We ran r2SCAN+D4 on BiCl3 [Pca21] and found that its volumetric mass density is 4.53 g/cm³. In experiments on BiCl3 (Pna21), the density is 4.75 g/cm³ (printed as specific gravity).

When AlLa₂LuO₆ [#14] (spin polarization neglected) is calculated with r2SCAN, the volumetric mass density is 7.49 g/cm³ and the cohesive energy (E_coh) is 6.93 eV per atom.

We ran r2SCAN on CuS (copper(II) sulfide) [#166] and found that its volumetric mass density is 4.42 g/cm³, its cohesive energy (E_coh) is 3.59 eV per atom and its density of states at the Fermi energy is 0.957 per eV per atom. Experiment gives CuS (P63/mmc) a cohesive energy of 670.2 kJ/mol (298 K). Experiment gives CuS (hexagonal, P63/mmc) a density of 4.6 g/cm³ (298 K).

We ran PBE on ScW₂ [#227] and found that its volumetric mass density is 12.28 g/cm³, its energy relative to the most stable decomposition products is 49 meV/atom, its cohesive energy (E_coh) is 6.92 eV per atom and its density of states at the Fermi energy is 1.09 per eV per atom.

When Cl₆CuK₂Mn [#55] is calculated with r2SCAN+rVV10, the volumetric mass density is 2.96 g/cm³, the energy relative to the most stable decomposition products is 0 meV/atom, the cohesive energy (E_coh) is 3.42 eV per atom and the density of states at the Fermi energy is 0.09 per eV per atom.

We ran r2SCAN+rVV10 on NaCuSc2S4 [Cmcm] and found that its volumetric mass density is 3.38 g/cm³ and its cohesive energy (E_coh) is 5.00 eV per atom.

When BeB₂ (beryllium diboride) [#216] is calculated with r2SCAN+rVV10, the volumetric mass density is 2.55 g/cm³, the energy relative to the most stable decomposition products is 91 meV/atom and the cohesive energy (E_coh) is 5.51 eV per atom. In the lab, BeB2 (phase not stated) shows a density of 2.42 g/cm³ (theoretical density).

When BF₆H₂K [#5] is calculated with PBE, the volumetric mass density is 1.93 g/cm³, the energy relative to the most stable decomposition products is -7 meV/atom and the cohesive energy (E_coh) is 4.30 eV per atom.

We ran r2SCAN on Co₇Fe₅Ti₄ [#215] and found that its volumetric mass density is 7.43 g/cm³, its energy relative to the most stable decomposition products is 10 meV/atom, its cohesive energy (E_coh) is 4.99 eV per atom and its density of states at the Fermi energy is 0.40 per eV per atom.

When FeMnO₄V [#74] is calculated with r2SCAN+U, the volumetric mass density is 4.89 g/cm³ and the energy relative to the most stable decomposition products is 28 meV/atom.

When Br₆CrMnNa [#146] is calculated with r2SCAN+U, the volumetric mass density is 4.15 g/cm³ and the energy relative to the most stable decomposition products is 101 meV/atom.

When LaNbO₆Re [#12] is calculated with r2SCAN, the volumetric mass density is 6.97 g/cm³, the energy relative to the most stable decomposition products is 86 meV/atom and the cohesive energy (E_coh) is 6.63 eV per atom.